Relaxed structures from a DFT study of an ordered monolayer of the phosphonic acid C10H6F17O3P (R-PO(OH)2 → RPO3H* + H*, R = 1H,1H,2H,2H-perfluorodecyl, H* on a surface anion) on bare monoclinic ZrO2(001)

They can include metastable forms, forms that only their symmetry keeps from distorting, and reference structures, such as a clean host or a free molecule. Many lattices were held, and may come from another functional. Learned potentials proposed many of the starting structures, and made any amorphous part.

A slab (10 C, 17 F, 6 H, 19 O, 1 P and 8 Zr atoms), relaxed in rev-vdW-DF2 with the first 6 atoms held:
61
Lattice="5.1277 0 0 0 5.2321 0 0 0 48" pbc="T T F"
O 4.068 3.734 1
O 1.314 1.067 1.239
Zr 2.827 5.001 1.896
Zr 0.121 2.426 2.085
O 1.55 3.726 2.686
O 3.697 1.302 2.989
O 3.969 3.984 3.602
O 0.931 1.578 3.99
Zr 2.507 2.829 4.507
Zr 4.816 0.216 4.833
O 1.249 4.177 5.354
O 3.254 1.306 5.774
O 3.642 3.883 6.218
O 0.505 1.007 6.694
Zr 2.115 4.998 7.179
Zr 4.382 2.386 7.511
O 0.862 3.618 8.033
O 2.837 1.319 8.439
O 3.24 3.968 8.884
O 0.08 1.548 9.356
Zr 1.7 2.756 9.838
Zr 4.06 0.142 10.221
O 0.544 4.203 10.739
H 1.535 0.234 10.989
O 2.235 0.962 10.962
O 3.107 3.432 11.474
O 4.598 1.366 12
H 0.338 3.985 12.482
P 3.874 2.598 12.554
O 4.927 3.581 13.232
H 1.969 1.543 13.441
C 2.775 2.144 13.895
H 2.324 3.064 14.301
H 4.02 0.469 14.57
C 3.52 1.361 14.983
H 4.288 1.991 15.458
F 1.649 5.216 15.532
C 2.551 0.902 16.057
F 1.803 1.964 16.517
F 3.859 4.311 16.793
C 3.283 0.234 17.265
F 4.282 1.086 17.652
F 1.423 4.266 18.136
C 2.41 5.127 18.523
F 1.844 1.051 18.973
F 3.767 3.312 19.274
C 3.212 4.479 19.713
F 4.211 0.107 20.072
F 1.363 3.29 20.65
C 2.349 4.17 20.993
F 1.779 0.1 21.424
F 3.737 2.386 21.77
C 3.168 3.555 22.187
F 4.156 4.43 22.539
F 1.346 2.346 23.166
C 2.321 3.251 23.472
F 1.738 4.402 23.914
F 3.745 1.504 24.332
C 3.137 2.66 24.672
F 4.068 3.537 25.106
F 2.272 2.413 25.683

A slab (10 C, 17 F, 6 H, 19 O, 1 P and 8 Zr atoms), relaxed in rev-vdW-DF2 with the first 6 atoms held:
61
Lattice="5.1277 0 0 0 5.2321 0 0 0 48" pbc="T T F"
O 4.068 3.734 1
O 1.314 1.067 1.239
Zr 2.827 5.001 1.896
Zr 0.121 2.426 2.085
O 1.55 3.726 2.686
O 3.697 1.302 2.989
O 3.969 3.984 3.602
O 0.932 1.577 3.989
Zr 2.509 2.828 4.507
Zr 4.819 0.215 4.832
O 1.251 4.176 5.355
O 3.257 1.306 5.773
O 3.645 3.884 6.218
O 0.509 1.008 6.694
Zr 2.119 4.999 7.179
Zr 4.388 2.387 7.51
O 0.866 3.62 8.033
O 2.842 1.322 8.439
O 3.244 3.971 8.884
O 0.087 1.551 9.356
Zr 1.707 2.759 9.838
Zr 4.066 0.145 10.221
O 0.553 4.208 10.738
H 1.543 0.239 10.989
O 2.243 0.967 10.964
O 3.117 3.438 11.474
O 4.607 1.372 12
H 0.351 3.993 12.474
P 3.888 2.607 12.553
O 4.942 3.59 13.226
H 1.998 1.538 13.463
C 2.797 2.159 13.902
H 2.335 3.079 14.296
H 4.07 0.515 14.601
C 3.562 1.408 15.001
H 4.326 2.058 15.455
F 1.719 0.016 15.592
C 2.609 0.96 16.091
F 1.848 2.021 16.532
F 3.964 4.416 16.861
C 3.359 0.333 17.31
F 4.333 1.22 17.681
F 1.521 4.347 18.204
C 2.494 5.23 18.575
F 1.91 1.153 19.008
F 3.899 3.464 19.355
C 3.308 4.62 19.775
F 4.278 0.283 20.124
F 1.484 3.395 20.713
C 2.446 4.302 21.054
F 1.846 0.221 21.472
F 3.843 2.537 21.855
C 3.274 3.712 22.255
F 4.261 4.597 22.583
F 1.457 2.522 23.258
C 2.437 3.427 23.549
F 1.861 4.586 23.983
F 3.844 1.675 24.427
C 3.258 2.848 24.75
F 4.209 3.716 25.156
F 2.401 2.634 25.776

A slab (10 C, 17 F, 6 H, 19 O, 1 P and 8 Zr atoms), relaxed in rev-vdW-DF2 with the first 6 atoms held:
61
Lattice="5.1277 0 0 0 5.2321 0 0 0 48" pbc="T T F"
O 4.068 3.734 1
O 1.314 1.067 1.239
Zr 2.827 5.001 1.896
Zr 0.121 2.426 2.085
O 1.55 3.726 2.686
O 3.697 1.302 2.989
O 3.973 3.985 3.597
O 0.925 1.584 4.001
Zr 2.516 2.822 4.501
Zr 4.817 0.209 4.838
O 1.264 4.183 5.339
O 3.25 1.3 5.776
O 3.654 3.872 6.205
O 0.486 0.972 6.725
Zr 2.121 4.98 7.168
Zr 4.388 2.389 7.516
O 0.892 3.573 7.995
O 2.818 1.316 8.443
O 3.249 3.982 8.867
O 0.017 1.622 9.41
Zr 1.723 2.708 9.824
Zr 3.938 0.207 10.237
O 0.592 4.295 10.722
O 2.244 1.036 10.944
H 1.245 5.042 10.968
O 3.164 3.54 11.442
O 4.616 1.467 12.081
P 3.717 2.604 12.578
H 1.935 1.475 12.776
H 0.332 4.027 13.29
O 2.465 2.04 13.4
C 4.549 3.646 13.781
H 3.883 4.504 13.975
H 0.419 2.047 14.892
C 4.878 2.901 15.078
F 1.624 4.322 15.533
H 3.961 2.524 15.555
C 0.441 3.827 16.063
F 4.775 4.925 16.328
F 1.689 2.115 17.103
C 0.775 3.097 17.404
F 4.75 2.499 17.838
F 2.511 4.546 18.136
C 1.347 3.977 18.569
F 0.446 4.964 18.845
F 2.536 2.196 19.627
C 1.631 3.182 19.899
F 0.463 2.61 20.313
F 3.366 4.631 20.675
C 2.192 4.062 21.077
F 1.29 5.051 21.348
F 3.369 2.277 22.145
C 2.459 3.262 22.406
F 1.291 2.687 22.817
F 4.197 4.691 23.224
C 3.01 4.128 23.59
F 2.118 5.122 23.879
F 4.127 2.32 24.732
C 3.26 3.338 24.92
F 2.104 2.847 25.417
F 3.789 4.196 25.823

A slab (10 C, 17 F, 6 H, 19 O, 1 P and 8 Zr atoms), relaxed in rev-vdW-DF2 with the first 6 atoms held:
61
Lattice="5.1277 0 0 0 5.2321 0 0 0 48" pbc="T T F"
O 4.068 3.734 1
O 1.314 1.067 1.239
Zr 2.827 5.001 1.896
Zr 0.121 2.426 2.085
O 1.55 3.726 2.686
O 3.697 1.302 2.989
O 3.964 3.982 3.609
O 0.945 1.558 3.972
Zr 2.504 2.822 4.51
Zr 4.817 0.221 4.83
O 1.219 4.138 5.381
O 3.28 1.321 5.763
O 3.631 3.898 6.235
O 0.553 1.046 6.659
Zr 2.083 4.966 7.192
Zr 4.416 2.398 7.506
O 0.806 3.695 8.126
O 2.927 1.229 8.436
O 3.232 3.858 8.903
O 0.206 1.549 9.298
Zr 4.099 0.105 10.04
Zr 1.714 2.698 10.009
O 0.868 4.548 10.717
H 1.526 0.028 10.985
O 2.727 1.182 11.011
O 3.517 3.808 11.545
O 0.405 2.205 11.842
P 4.421 3.003 12.535
H 2.975 1.486 12.632
O 3.477 2.01 13.34
H 0.574 4.842 13.315
C 5.052 4.102 13.81
H 4.191 4.64 14.239
H 1.54 2.777 14.453
C 0.683 3.316 14.886
H 0.027 2.579 15.37
F 2.117 5.148 15.387
C 1.226 4.244 15.955
F 3.042 2.857 16.456
F 0.224 4.993 16.532
C 1.968 3.457 17.075
F 1.135 2.467 17.513
F 3.022 0.211 17.888
C 2.562 4.233 18.32
F 3.621 3.483 18.751
F 0.638 0.102 19.224
C 1.636 4.468 19.569
F 1.094 3.278 19.946
F 3.052 0.965 20.426
C 2.401 5.062 20.813
F 3.316 4.14 21.235
F 0.697 1.244 21.714
C 1.485 0.18 22.042
F 0.69 4.341 22.325
F 3.226 1.479 23.061
C 2.281 0.534 23.347
F 2.899 4.641 23.809
F 0.86 2.28 24.212
C 1.412 1.09 24.524
F 0.431 0.22 24.851
F 2.218 1.26 25.598

A slab (20 C, 34 F, 12 H, 54 O, 2 P and 24 Zr atoms), relaxed in rev-vdW-DF2 with the first 18 atoms held:
146
Lattice="-10.2553 5.2321 0 -5.1277 -5.2321 0 0 0 48" pbc="T T F"
O -11.315 -1.499 1
O -6.187 -1.498 1
O -11.315 3.734 1
O -14.069 1.067 1.239
O -8.942 1.067 1.239
O -3.814 1.067 1.239
Zr -12.556 -0.231 1.896
Zr -7.429 -0.231 1.896
Zr -2.301 -0.231 1.896
Zr -5.007 -2.806 2.085
Zr -10.134 2.426 2.085
Zr -5.007 2.426 2.085
O -8.705 -1.506 2.686
O -3.577 -1.506 2.686
O -8.705 3.726 2.686
O -6.558 -3.93 2.989
O -11.686 1.302 2.989
O -6.558 1.302 2.989
O -6.282 -1.262 3.602
O -11.398 -1.231 3.571
O -11.403 3.986 3.586
O -4.184 -3.664 3.972
O -9.348 1.624 4.026
O -4.241 1.617 4.076
Zr -7.747 -2.397 4.535
Zr -2.601 -2.414 4.483
Zr -7.722 2.827 4.486
Zr -5.429 -5.018 4.829
Zr -10.559 0.211 4.82
Zr -5.459 0.172 4.869
O -3.842 -1.055 5.324
O -8.93 -0.932 5.292
O -8.98 4.173 5.354
O -7.01 -3.946 5.806
O -12.106 1.317 5.752
O -7.023 1.317 5.793
O -11.684 -1.351 6.138
O -6.601 -1.378 6.22
O -1.441 -1.343 6.186
O -4.58 -4.202 6.647
O -4.757 0.771 6.811
O -9.815 0.913 6.852
Zr -13.167 -0.145 7.102
Zr -3.011 -0.268 7.168
Zr -8.209 -0.329 7.251
Zr -5.9 2.349 7.447
Zr -5.851 -2.873 7.524
Zr -10.884 2.516 7.531
O -9.139 -2.093 7.64
O -4.176 -1.719 8.002
O -9.326 3.793 8.066
O -12.387 1.347 8.445
O -7.396 -4.005 8.539
O -7.448 1.27 8.477
O -12.01 -1.212 8.705
O -1.816 -1.294 8.797
O -6.847 -1.372 8.869
O -4.891 -3.74 9.314
O -5.222 1.768 9.451
O -9.215 -0.593 9.591
O -10.127 1.972 9.551
Zr -8.592 -2.509 9.737
Zr -3.406 -2.436 9.884
Zr -11.077 0.263 9.936
Zr -8.403 3.036 9.906
Zr -0.924 0.007 10.093
Zr -6.418 0.219 10.062
O -4.374 -0.524 10.376
O -9.525 4.389 10.83
O -12.641 1.262 11.032
O -7.035 -3.546 11.128
O -7.801 1.364 11.183
O -11.797 -1.442 11.257
H -4.049 -0.41 11.297
O -2.123 -1.257 11.397
H -13.254 0.724 11.576
H -8.556 0.818 11.562
O -6.712 -1.132 11.72
O -4.697 -2.782 11.821
O -9.467 -2.379 11.795
P -6.186 -2.551 12.045
O -10.108 0.126 12.015
H -11.995 3.325 12.017
P -10.537 -1.35 12.202
H -1.68 0.16 13.191
H -7.23 1.912 13.396
C -6.639 -2.963 13.739
H -7.702 -2.685 13.831
C -11.054 -1.636 13.899
C -6.434 -4.459 14.028
H -5.617 1.445 13.988
H -11.838 -0.888 14.111
C -6.438 2.169 14.117
H -5.37 -4.694 14.182
H -6.056 -2.332 14.428
F -2.481 -1.89 14.503
H -10.198 -1.412 14.555
F -8.321 0.155 14.925
F -3.433 0.626 15.066
C -2.088 0.342 15.251
C -6.992 2.015 15.517
C -1.961 -1.183 15.566
F -6.261 -0.227 15.668
F -8.124 2.794 15.688
F -10.883 3.759 15.666
C -7.381 0.547 15.849
F -3.75 -3.732 16.275
F -6.804 -4.202 16.371
F -6.065 2.439 16.444
F -8.473 -1.951 16.589
F -11.82 1.441 16.629
C -2.682 -1.671 16.865
F -3.967 -1.215 16.853
C -12.991 1.998 17.049
C -7.95 0.269 17.286
F -9.222 0.763 17.34
C -7.961 -1.259 17.654
F -6.671 -1.648 17.856
F -2.033 -1.136 17.94
F -12.97 -0.701 17.987
F -7.188 0.916 18.212
F -15.028 0.041 18.365
F -3.974 1.307 18.402
C -13.241 1.599 18.549
F -10.126 -1.39 18.626
C -13.726 0.13 18.762
C -8.816 -1.617 18.924
F -3.933 -2.793 19.061
F -12.071 1.762 19.235
C -8.666 -3.106 19.407
F -7.351 -3.372 19.654
F -9.174 2.665 19.664
F -8.444 -0.79 19.948
F -5.23 -0.377 20.141
C -13.62 -0.343 20.254
F -12.322 -0.647 20.527
F -5.617 2.244 20.626
C -9.362 3.634 20.591
F -10.671 3.958 20.635
C -4.336 1.781 20.713
F -3.205 -0.328 20.996
C -4.427 0.249 21.027
F -14.023 0.666 21.083
F -8.847 -2.846 21.768
F -8.996 3.156 21.799
F -4.949 0.095 22.263

A slab (20 C, 34 F, 12 H, 54 O, 2 P and 24 Zr atoms), relaxed in rev-vdW-DF2 with the first 18 atoms held:
146
Lattice="-10.2553 5.2321 0 -5.1277 -5.2321 0 0 0 48" pbc="T T F"
O -11.315 -1.499 1
O -6.187 -1.498 1
O -11.315 3.734 1
O -14.069 1.067 1.239
O -8.942 1.067 1.239
O -3.814 1.067 1.239
Zr -12.556 -0.231 1.896
Zr -7.429 -0.231 1.896
Zr -2.301 -0.231 1.896
Zr -5.007 -2.806 2.085
Zr -10.134 2.426 2.085
Zr -5.007 2.426 2.085
O -8.705 -1.506 2.686
O -3.577 -1.506 2.686
O -8.705 3.726 2.686
O -6.558 -3.93 2.989
O -11.686 1.302 2.989
O -6.558 1.302 2.989
O -6.276 -1.253 3.588
O -11.397 -1.233 3.575
O -11.413 3.99 3.586
O -4.201 -3.652 3.987
O -9.345 1.614 4.025
O -4.228 1.61 4.051
Zr -7.738 -2.399 4.517
Zr -2.611 -2.408 4.491
Zr -7.72 2.822 4.482
Zr -5.459 -5.008 4.831
Zr -10.557 0.207 4.836
Zr -5.443 0.179 4.854
O -3.851 -1.051 5.338
O -8.931 -0.955 5.289
O -8.995 4.183 5.317
O -7.038 -3.941 5.811
O -12.124 1.31 5.772
O -7.014 1.304 5.791
O -11.702 -1.363 6.138
O -6.574 -1.381 6.186
O -1.467 -1.349 6.184
O -4.629 -4.22 6.665
O -4.712 0.846 6.789
O -9.801 0.923 6.836
Zr -13.252 -0.204 7.079
Zr -8.108 -0.264 7.188
Zr -3.019 -0.261 7.192
Zr -10.986 2.441 7.517
Zr -5.847 2.384 7.477
Zr -5.875 -2.858 7.555
O -9.175 -1.896 7.757
O -4.211 -1.714 8.025
O -9.408 3.711 8.02
O -12.516 1.284 8.447
O -7.401 1.304 8.491
O -7.411 -3.974 8.558
O -12.112 -1.262 8.68
O -6.897 -1.254 8.822
O -1.867 -1.313 8.782
O -4.947 -3.744 9.355
O -5.104 1.803 9.455
O -10.308 1.897 9.531
Zr -8.499 -2.383 9.817
Zr -8.537 2.909 9.843
Zr -3.435 -2.471 9.917
O -9.431 -0.564 9.893
Zr -11.295 0.147 9.912
Zr -0.95 -0.057 10.103
Zr -6.328 0.34 10.174
O -4.338 -0.564 10.391
H -8.761 0.49 10.718
O -9.508 4.372 10.801
O -8.125 1.24 11.016
O -12.708 1.111 11.134
O -11.76 -1.679 11.236
O -7.042 -3.79 11.283
H -4.003 -0.353 11.29
O -6.849 -1.368 11.389
O -2.077 -1.427 11.352
H -13.437 0.492 11.404
O -4.722 -2.794 11.835
O -9.304 -2.224 11.829
P -6.225 -2.646 12.012
O -5.864 1.212 12.122
H -12.031 3.296 12.125
P -5.643 2.73 12.178
H -11.6 0.172 13.134
H -9.853 -0.051 13.456
C -6.637 -2.644 13.757
H -7.716 -2.423 13.8
C -11.069 -1.831 13.828
H -5.444 -0.791 13.79
C -10.87 -0.307 13.806
H -6.968 3.133 14.13
H -6.476 -3.646 14.182
F -11.608 2.404 14.187
H -10.371 -2.314 14.529
C -5.793 -1.576 14.481
H -4.904 -2.031 14.945
F -7.552 -0.052 14.936
F -9.537 2.124 14.932
C -11.049 0.303 15.178
C -10.851 1.853 15.201
C -6.607 -0.865 15.54
F -10.657 4.678 15.637
F -12.325 0.056 15.664
F -4.909 0.776 15.65
F -10.155 -0.248 16.067
F -7.296 -1.764 16.324
C -5.728 0.028 16.467
C -11.272 2.552 16.543
F -12.629 2.742 16.521
F -7.045 1.999 16.665
C -10.592 3.943 16.794
F -9.284 3.736 17.107
F -4.936 -0.796 17.222
F -2.129 0.151 17.445
C -6.49 1.005 17.424
F -4.635 -3.91 17.586
F -10.956 1.735 17.585
F -4.398 2.04 17.913
C -1.024 -0.472 17.952
F -7.489 0.322 18.052
F -11.332 -1.276 18.29
C -5.569 1.669 18.512
C -5.225 -4.621 18.596
F -6.66 -2.722 18.783
F -1.412 -1.34 18.93
C -6.189 2.937 19.195
F -14.511 -0.019 19.321
C -5.973 -3.617 19.541
F -5.303 0.746 19.484
F -7.474 2.656 19.563
F -4.02 -2.242 19.786
F -9.948 0.416 19.886
F -6.856 -4.302 20.327
F -9.184 -2.062 20.289
C -5.029 -2.806 20.491
C -10.517 -1.825 20.471
F -12.009 0.042 20.641
C -10.691 -0.297 20.779
F -5.748 -1.827 21.082
F -4.507 -3.596 21.452
F -5.817 2.682 21.544
C -10.24 0.139 22.21
F -10.263 1.49 22.275
F -8.981 -0.288 22.461
F -11.07 -0.351 23.154

A slab (10 C, 17 F, 6 H, 35 O, 1 P and 16 Zr atoms), relaxed in rev-vdW-DF2 with the first 12 atoms held:
85
Lattice="10.2553 0 0 0 5.2321 0 0 0 48" pbc="T T F"
O 4.068 3.734 1
O 9.196 3.734 1
O 1.314 1.067 1.239
O 6.441 1.067 1.239
Zr 2.827 5.001 1.896
Zr 7.954 5.001 1.896
Zr 0.121 2.426 2.085
Zr 5.249 2.426 2.085
O 1.55 3.726 2.686
O 6.678 3.726 2.686
O 3.697 1.302 2.989
O 8.825 1.302 2.989
O 3.971 3.986 3.594
O 9.088 3.984 3.606
O 0.938 1.566 3.972
O 6.064 1.571 3.982
Zr 2.516 2.817 4.499
Zr 7.631 2.828 4.516
Zr 4.816 0.217 4.832
Zr 9.941 0.226 4.826
O 1.231 4.161 5.344
O 6.366 4.167 5.365
O 3.263 1.298 5.765
O 8.371 1.294 5.792
O 3.632 3.869 6.188
O 8.764 3.861 6.227
O 0.519 1.049 6.651
O 5.669 1.058 6.679
Zr 2.077 4.968 7.143
Zr 7.264 5.018 7.165
Zr 4.413 2.408 7.516
Zr 9.509 2.373 7.558
O 0.778 3.682 8.063
O 5.918 3.75 8.056
O 2.852 1.281 8.409
O 7.997 1.263 8.511
O 3.223 3.924 8.788
O 8.33 3.959 8.887
O 0.216 1.396 9.31
O 5.274 1.602 9.407
Zr 1.78 2.69 9.785
Zr 6.639 3.067 9.938
Zr 3.923 0.224 10.115
Zr 9.024 0.24 10.169
O 5.287 4.212 10.83
O 0.077 3.647 10.896
O 2.907 1.685 11.038
O 7.833 1.702 11.127
O 2.306 4.387 11.263
O 7.773 4.28 11.462
H 8.26 2.258 11.813
P 0.905 4.514 11.928
O 0.17 0.618 11.961
H 7.103 4.777 11.97
H 2.656 2.455 12.993
F 5.127 2.526 13.645
H 0.107 3.071 13.604
C 0.974 3.753 13.569
F 3.673 4.892 13.667
C 2.254 2.96 13.889
H 0.782 4.543 14.313
C 3.332 3.837 14.492
H 2.026 2.184 14.637
F 6.23 4.798 14.665
C 4.633 3.032 14.817
F 7.563 2.368 14.858
C 5.783 3.83 15.526
F 4.271 1.985 15.625
F 2.87 4.413 15.666
F 8.657 4.683 15.822
C 7.016 2.955 15.968
F 9.967 2.313 16.147
F 5.276 4.428 16.642
C 8.152 3.762 16.701
F 6.576 1.981 16.814
C 9.348 2.884 17.228
F 0.63 4.717 17.294
F 2.039 2.264 17.483
F 7.613 4.415 17.768
F 8.869 1.893 18.032
C 0.163 3.682 18.051
C 1.398 2.838 18.523
F 2.256 3.669 19.155
F 9.836 4.184 19.177
F 1.013 1.872 19.385

A slab (10 C, 17 F, 6 H, 35 O, 1 P and 16 Zr atoms), relaxed in rev-vdW-DF2 with the first 12 atoms held:
85
Lattice="5.1277 0 0 0 10.4642 0 0 0 48" pbc="T T F"
O 4.068 3.734 1
O 4.068 8.966 1
O 1.314 1.067 1.239
O 1.314 6.299 1.239
Zr 2.827 5.001 1.896
Zr 2.827 10.233 1.896
Zr 0.121 2.426 2.085
Zr 0.121 7.658 2.085
O 1.55 3.726 2.686
O 1.55 8.959 2.686
O 3.697 1.302 2.989
O 3.697 6.534 2.989
O 3.971 3.984 3.594
O 3.965 9.211 3.595
O 0.954 1.547 3.949
O 0.938 6.796 3.991
Zr 2.515 2.812 4.495
Zr 2.52 8.042 4.508
Zr 4.822 0.215 4.817
Zr 4.824 5.441 4.845
O 1.246 4.153 5.364
O 1.21 9.349 5.39
O 3.273 1.29 5.767
O 3.253 6.517 5.78
O 3.665 3.867 6.171
O 3.62 9.09 6.206
O 0.579 1.083 6.585
O 0.506 6.244 6.73
Zr 2.079 10.214 7.143
Zr 2.147 4.983 7.158
Zr 4.444 2.417 7.489
Zr 4.373 7.618 7.575
O 0.915 3.624 8.073
O 0.66 9.076 8.16
O 2.921 1.285 8.436
O 2.779 6.52 8.436
O 3.378 3.933 8.8
O 3.149 9.117 8.776
O 0.301 1.421 9.203
O 0.037 6.838 9.486
Zr 1.828 2.676 9.726
Zr 4.128 0.034 9.979
Zr 1.543 8.25 10.01
Zr 3.648 5.649 10.194
O 1.795 4.559 10.638
O 3.522 2.024 11.03
O 0.072 9.247 10.975
O 2.661 7.044 11.132
O 2.426 10.054 11.055
H 1.243 4.781 11.412
H 1.783 0.042 11.631
O 0.823 2.277 11.68
O 4.414 4.317 11.734
P 4.53 2.794 11.96
H 3.788 0.287 12.921
C 4.071 2.334 13.641
H 0.156 0.526 13.844
C 4.224 0.811 13.786
H 3.023 2.649 13.782
F 2.689 8.771 13.933
H 4.696 2.885 14.364
F 4.769 8.723 14.714
C 3.524 0.25 15.004
F 2.21 0.699 15.049
C 3.495 9.151 14.974
F 1.626 6.728 15.323
F 3.801 6.333 15.493
C 2.724 6.903 16.112
F 4.13 0.665 16.167
C 2.992 8.448 16.277
F 2.868 3.986 16.566
F 0.763 4.671 16.736
F 1.831 9.048 16.672
F 3.932 8.62 17.253
C 1.984 4.68 17.35
C 2.488 6.163 17.48
F 2.145 1.697 17.893
F 0.078 2.425 18.064
F 3.666 6.148 18.169
F 1.562 6.868 18.193
C 1.307 2.464 18.622
C 1.836 3.933 18.722
F 3.045 3.881 19.348
F 0.958 4.624 19.505
F 1.231 1.956 19.872
